Task: estimate the DFT-r2SCAN result for In2CTe (space group I-42d).
Answer: shear modulus 35 GPa and Young's modulus 89 GPa

Task: estimate the DFT-r2SCAN result for orthorhombic Na3O2Tl (space group Pnma).
Answer: magnetic moment 0.00 μB/atom

Task: estimate the r²SCAN+U result for monoclinic Cl2Ni2O3Te (space group P21/m).
Answer: magnetic moment 0.00 μB/atom

Q: What does DFT-r2SCAN give for tetragonal Cs2O13V5 (space group I4mm)?
A: The magnetic moment is 0.00 μB/atom.

Task: estimate the Boltzmann equation in r²SCAN+U, with Fe's mass set to 24.3 result for orthorhombic Fe2O4Si (space group Pnma) (temperature: 300, mass of: Fe, mass: 24.3) (remark: without scattering by spins).
Answer: lattice thermal conductivity along b at 300 K by the Boltzmann equation in r2SCAN+U, with one element's mass changed 6.51 W/(m K) and lattice thermal conductivity along c at 300 K by the Boltzmann equation in r2SCAN+U, with one element's mass changed 5.60 W/(m K)

Task: estimate the DFT-PBEsol result for wurtzite-derived GeMgN2.
Answer: volume 11.8 Å³/atom

Q: What does r²SCAN+rVV10 give for CsCd2Cl5 (space group P21/m) (no spin)?
A: The calculated least direct gap is 3.48 eV.

Task: estimate the DFT-r2SCAN result for cubic B6Co20Mn3 (space group Fm-3m).
Answer: share of the positive part of the expansion at 300 K that modes with a negative Grüneisen parameter cancel, by r2SCAN 0.00 %, mean linear thermal expansion at 300 K in the full quasi-harmonic approximation by r2SCAN 13.8 10⁻⁶/K and thermal stress on silicon for each kelvin (from the expansion by r2SCAN) 3.91 MPa/K

Task: estimate the Boltzmann equation in r²SCAN+U result for orthorhombic InMoO4 (space group Cmmm) (remark: without scattering by spins).
Answer: ratio of the best direction's lattice thermal conductivity to the worst's at 300 K by the Boltzmann equation in r2SCAN+U 2.87, lattice thermal conductivity in its worst direction at 300 K by the Boltzmann equation in r2SCAN+U 9.74 W/(m K) and mean lattice thermal conductivity at 300 K by the Boltzmann equation in r2SCAN+U 17.31 W/(m K)

Q: What does DFT-r2SCAN give for hexagonal AuSi (space group P63/mmc)?
A: The formation energy is 0.21 eV/atom.

Task: estimate the PBE0, of the electrons alone, at long wavelengths result for triclinic Hf7O16Si (space group P1).
Answer: birefringence 0.062 and refractive index 2.037

Task: estimate the r²SCAN, for the best-conducting or the mean polarisation result for hexagonal CuGa3Ti5 (space group P63/mcm) (remark: above a zero of ε1 at 1.07 eV that is too damped to count).
Answer: energy of the lowest plasmon for the best-conducting or the mean polarisation 17.12 eV

Q: What does DFT-HSE06 give for orthorhombic Cl2NaO4Sb3 (space group Amm2)?
A: The calculated band gap is 2.85 eV.

Q: What does HSE06+D3 give for tetragonal Cd2CuGaTe4 (space group I-42m)?
A: The magnetic moment is 0.00 μB/atom.

Task: estimate the DFT-HSE06 result for Sr4SiAs4 (space group P-43n).
Answer: calculated least direct gap 1.73 eV and calculated band gap with spin-orbit coupling 1.63 eV

Task: estimate the DFT-r2SCAN result for tetragonal Co4Ge7Sc4 (space group I4/mmm).
Answer: mean ε2 of the transitions between bands from 800 to 2500 nm 37.0, mean absorption of a small sphere in water from 700 to 1350 nm 6.3 μm² per μm³ and mean absorption of a small sphere in water from 400 to 700 nm 14.0 μm² per μm³

Task: estimate the r²SCAN+rVV10 result for orthorhombic I5In3Sn(110) (space group P212121).
Answer: surface energy 0.21 J/m2

Task: estimate the DFT-r2SCAN result for Nd2CoC (space group Immm) (remark: 4f moments left out).
Answer: largest atomic moment 1.09 μB, magnetisation 0.00 T, size of the spin polarisation at Fermi level 0.00 % and lead of parallel spins over the best other order -47 meV per magnetic atom

Task: estimate the DFT-r2SCAN result for cubic Co7Mn (space group Fm-3m).
Answer: volume 11.2 Å³/atom

Task: estimate the HSEsol result for tetragonal Mg3Te4Zn (space group I-42m).
Answer: formation energy -0.90 eV/atom

Task: estimate the r²SCAN+U result for triclinic AgNi2O6Te (space group P1).
Answer: formation energy -1.00 eV/atom

Task: estimate the DFT-r2SCAN result for rhombohedral Nd2Y (space group R-3m).
Answer: volume 35.4 Å³/atom

Q: What does Boltzmann equation in PET-MAD, on a structure that the potential relaxed and DFT didn't give for monoclinic Ga2Mg3Se6 (space group C2) (temperature: 300)?
A: The share of the lattice thermal conductivity that is tunnelling between modes at 300 K by the Boltzmann equation in a learned potential is 1.16 %, the share of the heat-carrying phonons' scattering that is by four-phonon collisions at 300 K by the Boltzmann equation in a learned potential is 7.1 %, the free path beyond which half of the heat is carried at 300 K by the Boltzmann equation in a learned potential is 92.7 nm, the lattice thermal conductivity along a at 300 K by the Boltzmann equation in a learned potential is 6.38 W/(m K), the lattice thermal conductivity along b at 300 K by the Boltzmann equation in a learned potential is 6.99 W/(m K) and the lattice thermal conductivity along c at 300 K by the Boltzmann equation in a learned potential is 7.63 W/(m K).

Q: What does DFT-r2SCAN give for anti-Ruddlesden–Popper Bi2Ca4O?
A: The electronic permittivity is 8.69.